DFT results

Ga2Al3BAs6 (space group Cm), +2.4% biaxial strain in the (010) plane | LAK | electron effective mass: 0.18 electron masses
Tl4CdHgSi2S8 (space group P-42m, no. 111) | LDA | electron effective mass: 0.40 electron masses
Sn2Pb2SSe3 (space group P3m1), at 1.5 GPa | PBEsol | electron effective mass: 0.17 electron masses
Pb2Hg4SSe5 (space group P3m1, no. 156) | SOGGA11 | electron effective mass: 0.16 electron masses
rhombohedral MoS2, sheared by +4.5% between the [11-20] and [0001] axes | HSE06+D3 (remark: doubtful) | electron effective mass: 0.60 electron masses; vs measured: MoS2 (P63/mmc): electron mass 0.85 m_e (approximate, electron-doped surface layer, density of order 1e13 cm-2, ARPES)
TlMgSbBr6 (space group P312, no. 149), pressure: 2 GPa | HSE06 | electron effective mass: 0.94 electron masses
C6H14O5 (space group C2, no. 5), pressure: 6 GPa | r2SCAN+rVV10 (remark: doubtful) | electron effective mass: 2.66 electron masses
MgZn3Se4 (space group P-43m) | r²SCAN | electron effective mass: 0.15 electron masses